{"formula": "Ag4Bi", "sg": "C2/m, No. 12", "xc": "r2SCAN", "average nearest-neighbor distance at the 12-coordinate Bi site [Å]": 3.070}